First-principles data

A Cd_{Al} center (6-fold site) in Bi2Al4O9 (space group Pbam, No. 55) (1 in 8) was studied in DFT-PBEsol (remark: doubtful: the cells may be in different spin or electronic states, so their differences needn't come from the stated change), where its theoretical widest gap near the Fermi level equals 2.329 eV.

Within PBEsol+D3, LiSb3O4Cl2 (space group Amm2, No. 38) is found to have an electron effective mass of 0.53 m_e.

Within PBEsol+DMFT, IrCo (space group R3m, No. 160) (remark: not the ground state) is found to have a largest lasting moment of a d shell in the paramagnet of 0.762 μB and a largest instantaneous moment of a d shell of 1.625 μB.

RuPtAl4 (space group R-3m, No. 166) was studied in BEEF-vdW, where its density of states within about 0.2 eV of the Fermi level equals 0.473 states/eV per atom.